Simulation summary

With r2SCAN+rVV10 on r2SCAN geometries, we obtain for cleavage fracture on a (0001) plane decorated with S_Ru substitutional defects in Ru (#194) (1 S per 4 primitive in-plane unit cells (planar density 3.95 × 10¹⁴ cm⁻²), electrically neutral cell, fracture plane between layers initially 2.13 Å apart) (remark: the same calculation in r2SCAN missed its lab check) a change in the relaxed work of separation per S atom (its segregation energy from the crystal to the new surface, negative if it embrittles) of -2.46 eV and a relative change in the relaxed work of separation (from the pure crystal's) of -23.8 %.